First-principles data

Crystal, Symmetry, Case, Method, Remark, Result
CsInTe2, Ama2, -, r²SCANh, -, calculated minimum direct band gap 2.436 eV
zinc blende SiSn, -, +0.75% biaxial strain in the (111) plane, HSE06, -, calculated minimum direct band gap 1.274 eV; mh* (harmonic average over directions) 0.133 m₀; ΔE vs. the undeformed cell 1.393 meV per atom; average of the two in-plane principal stresses (tension taken as positive) 1.125 GPa
GeZr3SnO10, R3m, on the lattice of HfZr3SnO10, HSE06, -, calculated minimum direct band gap 3.817 eV
ZnGeO3, R-3c, -, PBE0, -, calculated minimum direct band gap 4.546 eV
LaYSn2Sb2O12, P31m, +1.5% biaxial strain in the (0001) plane, r²SCAN0, -, calculated minimum direct band gap 4.509 eV
Ba2Bi2O7, C2/m, -1.2% biaxial strain in the (010) plane, GW (G0W0 from r²SCAN), -, calculated minimum direct band gap 3.178 eV
Sc2Si4O11, P-1, at 6 GPa, GW (G0W0 from HSE06), -, calculated minimum direct band gap 7.516 eV
Rb2SnClBr5, I4mm, -, HSE06, -, calculated minimum direct band gap 2.693 eV; median optical transition energy E_med 9.284 eV
BiAlCl6, R-3, -, HSE06, -, calculated minimum direct band gap 4.440 eV; GH 18.99 GPa; Hill-averaged Young's modulus 45.60 GPa; elastic stiffness coefficient c11 45.65 GPa; elastic stiffness coefficient c12 4.09 GPa; elastic stiffness coefficient c13 19.86 GPa
Ga2Al4Sb5As, Cm, -, PBEsol, -, calculated minimum direct band gap 0.467 eV
In2B4N3As3, Amm2, -, r²SCAN+D3(BJ), doubtful: the gap is so narrow that the bands may be crossed or inverted, calculated minimum direct band gap 0.072 eV
Na2ZnBr4, Cmmm, -, HSE06, -, calculated minimum direct band gap 4.507 eV